CaIn₂Po₄ [I422, no. 97] / PET-MAD-S 1.6 (machine-learned potential) / Hill shear modulus 7.37 GPa / Young's modulus (Voigt–Reuss–Hill average) 20.11 GPa / C11 26.94 GPa / C12 24.47 GPa / C13 17.15 GPa / C33 56.74 GPa
NaZrPO5 [C2/c], +1.2% biaxial strain in the (001) plane / DFT-PBEsol (remark: doubtful) / harmonic mean of the directional hole effective masses 0.862 m₀
Al₈CoNi₂ [P1̄, no. 2], lattice fixed to that of CoNi₂Sn₈ / AM05 / calculated electronic band gap 0.0 eV
BaMnSi [P2₁3, no. 198] / DFT-PBE / heat of formation -0.1 eV/atom
Pt5Si3 [Pbam] / DFT-HSE06 / heat of formation -0.7 eV/atom
X2-scandium oxyorthosilicate, -0.75% (001) biaxial strain / PET-MAD-S 1.6+D3(BJ) (machine-learned potential) / strain energy Es 1.009 meV atom⁻¹ / mean in-plane stress (negative in compression) -1.903 GPa
Mo₃Nb₄Ni₂ [P3̄m1, no. 164], -2.25% [11̄00] uniaxial strain / DFT-PBEsol / V/N 15 A^3/atom
HfMoS₆Sn [P3m1, no. 156] / rVV10 / electronic density of states near the Fermi level (within about 0.2 eV) 0.235 states/eV per atom
C4H10Se [P1], +1.5% biaxial strain in the (010) plane, other dimensions held / TASK / calculated minimum vertical band gap 5.142 eV
C2Cl4N3P [Cmcm], -3% uniaxial strain along [001], other dimensions held / HSE06+D3 / mean nearest-neighbour (NN) spacing 1.552 Å / min. Cl–1NN distance 1.719 Å / maximum first-shell bond length around chlorine 1.962 Å
Ag₂AsF₅O [Imm2, no. 44], +2% biaxial strain parallel to (001), zero out-of-plane strain / DFT-HSE06 / strong-absorption onset (α = 10 μm⁻¹) 6.904 eV / R(589 nm) 3.177 % / index of refraction at 589 nm 1.434 / optical extinction coefficient at a wavelength of 589 nm 0.000 / index of refraction at 193 nm 1.550 / optical extinction coefficient at a wavelength of 193 nm 0.082
Cd₂MgTe₆Zn₃ [P3m1, no. 156] / GW (G₀W₀@r²SCAN) / calculated electronic band gap 2.1 eV